Task: estimate the rev-vdW-DF2//r2SCAN+rVV10 result for the reaction O-H* + MoO2Cl2 → O-MoO2Cl* + HCl at a full inhibitor layer of trimethoxy(propyl)silane (bound by Si(nPr)(OMe)3 + H* → SiC5H13O2* + CH4O; 2.3 per nm²) on hydroxylated monoclinic ZrO2(-111) facet bearing 4.5 bridging OH groups per square nanometer (slab cell with a surface area of 1.33 nm²) (remark: not checked against measurements; other bonds change too).
Answer: reaction energy with the products still adsorbed, referenced to the separated reactants 0.98 eV and energy of the separated products relative to the separated reactants 0.16 eV

Q: What does r2SCAN ΔSCF on r2SCAN+rVV10 geometries give for a surface Rh atom (bonded to 9 Rh, and to Cl of the adsorbate; level with the adsorbate-free surface's top heavy atom; one of 8 alike) beside reacted PCl3 (split into P (on Rh) and 3 × Cl (on Rh)) on clean Rh(111) surface (adsorption density 1.01 nm⁻²) (remark: its lab check passed, but had no case like this; other products may be lower)?
A: The Rh 3d5/2 binding energy (referenced to the Fermi level, calibrated to one measured line) is 306.88 eV, the ΔBE(Rh 3d5/2) vs. the substrate peak is -0.34 eV, the initial-state part of BE(Rh 3d5/2) − BE(substrate Rh 3d5/2) is -0.40 eV and the final-state contribution to the Rh 3d5/2 core-level shift relative to the substrate peak is 0.06 eV.

Task: estimate the HSE06 on r2SCAN+rVV10 geometries result for lutetium-doped HfO2 in the polar Pca2_1 phase, Lu on 12.5% of cation sites with compensating V_O on 3.12% of O sites (at zero stress, one Hf28Lu4O62 SQS realization, spatially uniform switching, roles of polar and spacer layers exchanged) (remark: not checked against measurements).
Answer: polarization switching barrier 47.8 meV per formula unit

Task: estimate the LDA result for tetragonal (P42/nmc) HfO2 with La on 6.25% of the cation sites and Nb on 6.25% of the cation sites (stress-free, one quasi-random Hf28La2Nb2O64 cell) (remark: the same calculation in r2SCAN+rVV10 missed its lab check; the tetragonal cell is distorted, and is tetragonal only on average).
Answer: ΔE relative to the polar Pca2_1 phase 31.1 meV per formula unit

Q: What does ωB97M(2)//PBE0-D3(BJ) give for the gas-phase reaction Te(OEt)2 → TeH(OEt) + MeCHO (remark: not checked against measurements)?
A: The enthalpy of reaction at 298 K is 50.3 kJ mol⁻¹.

Task: estimate the r2SCAN+rVV10//rev-vdW-DF2 result for the surface reaction TiF4* + AlCl3* ⟶ AlCl3F* + TiF3* on the Al-terminated Al3Ti(110) slab (remark: this method puts whole depositions too far uphill; may include the slab's own magnetism).
Answer: ΔEr (each adsorbed species calculated separately) 0.81 eV

Q: What does PBE0-D3(BJ)//ωB97X-D3(BJ) give for the gas-phase ion-pair dissociation e⁻ + SiHF3 → SiF3⁺ + H⁻ + e⁻ (remark: not checked against measurements)?
A: The thermochemical threshold at 0 K is 12.70 eV.

Task: estimate the r2SCAN+rVV10//rev-vdW-DF2 result for the reaction 2 Ni(Me-amd)2(g) + 1/2 Si2H6(g) → Ni2Si(s) + 4 CH3NC(CH3)NCH2(g) + 7/2 H2(g) (Me-amd: N,N'-dimethylacetamidinate) (remark: this method missed its lab check, putting depositions too far uphill).
Answer: electronic energy of reaction 2.44 eV, Gibbs reaction energy at 200 °C, all gases at 1 bar each -1.51 eV, Gibbs reaction energy at 300 °C, all gases at 1 bar each -2.19 eV and Gibbs reaction energy at 400 °C, all gases at 1 bar each -2.88 eV

Task: estimate the LAK on r2SCAN geometries result for a Ga atom (bonded to 4 O; 3.96 Å from the defect) at interstitial H (charge -1; as H on metal; nearest metals In at 1.8 Å, In at 1.9 Å, Zn at 2.6 Å, Ga at 2.8 Å and In at 3.4 Å) in underdense amorphous InGaZnO4 of density 5.24 g/cm³ (remark: such values missed their lab check; a learned potential made the glass; usually not the lowest form at this charge; includes a lasting rearrangement of the glass; the sign means little, as η is near 1).
Answer: ⁷¹Ga quadrupole coupling constant (C_Q) -14.5 MHz

Task: estimate the harmonic transition-state theory on r2SCAN+rVV10//rev-vdW-DF2 result for the reaction Ru(Cp)* + H* → Ru* + CpH* on Ru/Si-terminated CsCl-type RuSi(110) (remark: the same calculation in rev-vdW-DF2 missed its lab check on barriers; the saddle is only one stage's, and another may be higher; DFT didn't follow the whole path).
Answer: log10 of the forward rate coefficient in s⁻¹ per surface site at 200 °C, for unit coverages of the reactants -20.0, log10 of the forward rate coefficient in s⁻¹ per surface site at 300 °C, for unit coverages of the reactants -14.4, log10 of the forward rate coefficient in s⁻¹ per surface site at 400 °C, for unit coverages of the reactants -10.4 and log10(k_rev/s⁻¹) at 300 °C, per site at unit coverages -0.8

Task: estimate the CCSD(T)//ωB97X-D3(BJ) result for vapor-phase AsH2(CF3) splitting into neutral AsH2 and CF3 fragments (remark: not checked against measurements).
Answer: BDE at 0 K 2.70 eV

Task: estimate the CCSD(T)//ωB97X-D3(BJ) result for the gas-phase reaction HF + cyclo[OSiH2OSiH2] → HOSiH2OSiH2F (second reactant: a molecular model of a siloxane ring of two Si; surface modeled: silica) (remark: not checked against measurements).
Answer: ΔH_rxn at 298 K -166.8 kJ mol⁻¹

Task: estimate the ωB97X-D3(BJ) result for gaseous BMe3(NH3) (name: amminetrimethylboron).
Answer: central atom–ligand distance d(B–C) 1.622 Å, r(B-N) 1.695 Å, angle C-B-C 114 deg and C–B–N interatomic angle 104 deg

Task: estimate the rev-vdW-DF2 result for SiI/Mo(321).
Answer: shortest interfacial Si–Mo bond, adsorbate Si to surface Mo 2.46 Å and d(Si–I) in the adsorbate 2.48 Å

Task: estimate the RPBE result for the C54 TiSi2(001) / 6.8 F atoms per nm² / C54 TiSi2(001) junction (listed from the bottom up, close-packed rows parallel, with a the shortest axis and c the longest) (remark: the same calculation in r2SCAN missed its lab check; an idealized interface; the parted faces rebuild; a lower structure may exist).
Answer: W_sep at the weakest cut 0.59 J m-2

Task: estimate the r2SCAN+rVV10 result for a 6-atom Re cluster on W(110) (lowest flat-lying form).
Answer: minimum Re–Re distance within the cluster 2.48 Å, d_min to surface W 2.48 Å, cluster net charge from Bader analysis -2.12 e, net Hirshfeld spin moment of the cluster 0.0 μ_B and E_adh (vs. isolated cluster at its as-adsorbed geometry, positive if bound) 26.24 eV

Q: What does ωB97M-V/SMD//B3LYP-D4 give for the aqueous oxidation of the Si-Si bond of SiH3-SiH3 (a cluster model of silicon) by H2O2 with HF (one-step oxidation by 1 molar preassociated etchant with 3 added explicit waters) (remark: this method missed its lab check; the change with temperature is unreliable)?
A: The Gibbs free energy barrier at 80 °C (largest rise from the reactants or any preceding minimum) is 142.6 kJ mol⁻¹ and the log10 of the reaction rate per bond in 1/s from the Eyring equation at 80 °C with the preassociated etchant complex at 1 M is -8.2.

Task: estimate the r²SCAN result for a Ga atom (bonded to 4 O; 3.95 Å from the defect) at an O vacancy (charge +2; the missing O was bonded to 3 In; nearest metals In at 2.1 Å, In at 2.2 Å, In at 2.6 Å, In at 2.7 Å and Zn at 3.6 Å) in In-Ga-Zn oxide (amorphous, 3:1:2 metal atomic ratio) (remark: not checked against measurements; a learned potential made the glass; without the cell's charged background, about 0.2 eV higher per unit of positive charge; with the core hole its sign may differ).
Answer: Ga 1s XPS binding energy shift (initial-state approximation) referenced to the mean of all Ga sites in the defect-free film 0.06 eV and initial-state ΔBE(Ga 1s) vs. the same atom without the defect 0.12 eV

Q: What does ωB97M-V//ωB97X-D3(BJ) give for the gas-phase dissociation Ta(NEt)H3⁺ → TaH3 + NEt⁺ (rearranged) (remark: not checked against measurements; unsure, as CCSD(T) disagrees)?
A: The reaction energy for dissociation at 0 K is 4.08 eV.

Q: What does r2SCAN on r2SCAN+rVV10 geometries give for a C atom (in CO; bonded to O, and to N of the surface) of reacted CO (turned into CNO (with N from the slab, on Ta)) on bare cubic TaN(100), distorted (coverage 0.65 per nm²) (remark: the thin slab distorts; the surface is metastable, as it has a lower form; includes a rearrangement of the slab; other products may be lower)?
A: The Q_Bader of C (ground state) is 1.85 e, the q_Bader(C) with the core hole (hole charge included) is 0.21 e and the change in adsorbate Bader electron population from the ground state to the core-hole state (overestimates electron transfer) is 1.97.

Q: What does rev-vdW-DF2 give for Si_Ni antisite 0.3 Å below the Ni/Si-terminated NiSi(111) surface (unit cell with b < a < c)?
A: The height of Si relative to the top atomic plane of the clean surface is 0.06 Å, the off-site relaxation distance of silicon is 0.44 Å, the d(Si–nearest Si) is 2.40 Å, the distance between Si and the closest Ni atom is 2.58 Å, the Bader charge on Si is 0.01 e and the largest shift in a host atom's position is 0.41 Å.

Task: estimate the r2SCAN+rVV10 result for a cluster of 5 Mo atoms on the bare NiAl(110) surface (most stable of the structures adsorbed flat).
Answer: minimum Mo–Mo distance within the cluster 2.16 Å, d_min to surface Ni 2.44 Å, net Hirshfeld spin moment of the cluster 0.7 μ_B and E_adh (vs. isolated cluster at its as-adsorbed geometry, positive if bound) 11.96 eV

Task: estimate the r2SCAN-D4//PBE0-D3(BJ) result for the gas-phase reaction Mn(nacnac)2 → Mn(nacnac) + nacnac (nacnac: N,N'-dimethyl-2,4-pentanediiminato) (remark: not checked against measurements).
Answer: bond dissociation enthalpy (BDE) at 298 K 387.9 kJ mol⁻¹

Task: estimate the r2SCAN+rVV10//rev-vdW-DF2 result for IrSi(011) (Si termination, axes b < a < c) with an OH adlayer (lateral cell area: 1.57 nm²) (remark: not checked against measurements; the surface itself rearranges; at best metastable in rev-vdW-DF2; lies above a mixture of thinner and denser layers in rev-vdW-DF2; may be far too high, as forms that rebuild the surface were set aside).
Answer: mean energy of formation per adsorbate from H2O(g) and H2(g) at 7.6 per nm² -0.99 eV

Task: estimate the HSE06 on r2SCAN geometries result for a Zn atom (bonded to 4 O; 4.00 Å from the defect) (the lower in coupling of 2 such) at an O vacancy holding one H (charge -1; as H on metal; the missing O was bonded to 1 Ga and 3 Zn; nearest metals Zn at 1.4 Å, Zn at 1.9 Å, Zn at 2.0 Å, Ga at 2.3 Å and Zn at 3.3 Å) in amorphous ternary oxide containing gallium and zinc in a mole ratio of 1 to 5 (remark: such values missed their lab check; a learned potential made the glass; it may ionize in a larger cell; metals trap two of the electrons, and in HSE06 such forms are almost never as stable as charge +1).
Answer: ⁶⁷Zn quadrupole coupling constant (C_Q) -25.7 MHz

Q: What does HSE06 give for self-trapped holes (a peroxide at charge +2) in amorphous In-Zn oxide (In:Zn = 1:3) (on atoms within a few Å of an O site at the top of the valence band, originally bonded to Zn at 1.93 Å, Zn at 1.96 Å, Zn at 1.97 Å, Zn at 2.01 Å) (remark: a learned potential made the glass; not checked against measurements, and a related check on crystals missed; one site in one model)?
A: The (2+/0) charge transition level below the CBM is 1.42 eV and the (2+/0) charge transition level above the VBM is 0.55 eV.

Q: What does TASK give for oxygen vacancy (V_O) in the vicinity of the SiO2/GaN(1-100) interface (2-coordinated site (all Si) in amorphous SiO2, 4.3 Å away from interface 2) (remark: one site in one model; not converged with the cell's size; the same calculation in HSE06 missed its lab check)?
A: The effective correlation energy U for defect charge q = +1 is -0.46 eV.

Q: What does RPBE give for nickel at the coincidence interface joining Ru(0001) to β-Si3N4(0001) (1 solute per 1.58 nm², 25:3 surface unit cell match, twist angle 30°, Si3N4 strain 2.6% and 2.6%) (remark: the same calculation in r2SCAN missed its lab check; an idealized interface, with no sites tried inside the Si3N4; includes a transfer of charge that parted faces wouldn't have)?
A: The Rice-Wang change in cleavage work per impurity atom (negative when embrittling), impurity left on the Si3N4 side of the cleaved interface is 1.12 eV.

Q: What does optB88-vdW//PBE0-D3(BJ) give for the gas-phase reaction TaH3Cp2 → TaH3Cp + Cp (remark: not checked against measurements)?
A: The enthalpy of reaction at 298 K is 440.6 kJ mol⁻¹.

Task: estimate the harmonic transition-state theory on optB88-vdW//rev-vdW-DF2 result for Ti(NH2)I2* + H* → Ti(NH2)I* + HI* on TiN(100) (N/Ti termination) (remark: the same calculation in rev-vdW-DF2 missed its lab check on barriers; only an estimate, as no saddle converged).
Answer: log10 of the forward rate coefficient in s⁻¹ per surface site at 200 °C, for unit coverages of the reactants -6.3, log10 of the forward rate coefficient in s⁻¹ per surface site at 300 °C, for unit coverages of the reactants -2.8, log10 of the forward rate coefficient in s⁻¹ per surface site at 400 °C, for unit coverages of the reactants -0.5 and log10(k_rev/s⁻¹) at 300 °C, per site at unit coverages 12.9

Task: estimate the transition-state theory with Eckart tunneling on ωB97M-V//ωB97X-D3(BJ) result for the gas-phase oxidative addition Ir(CH2CHCH2)(CO)3 + HCl → IrH(CH2CHCH2)Cl(CO)3 (remark: this method missed its lab check on rates; may be far slower at low pressure).
Answer: log10(k∞/k_coll) at 100 °C -17.5, log10(k∞/k_coll) at 200 °C -14.6, log10(k∞/k_coll) at 300 °C -12.6 and log10(k∞/k_coll) at 400 °C -11.2

Q: What does r2SCAN with HSE06 band edges give for a chromium dopant on a titanium site in rutile titanium dioxide (P42/mnm) (remark: this method missed its lab check on levels)?
A: The E_ZPL (electron capture, initial charge 0) is 2.01 eV, the dFC (electron capture, initial charge state 0) is 0.74 eV, the avg. phonon energy (e⁻ capture at q = 0) is 79 meV, the lower bound on the electron–phonon coupling strength (Huang–Rhys S) for electron capture at defect charge 0 is 9.3, the classical energy barrier to non-radiative electron capture by the defect in charge state 0 is 0.54 eV and the emission bandwidth at 300 K for electron capture by a center of charge 0 is 0.60 eV.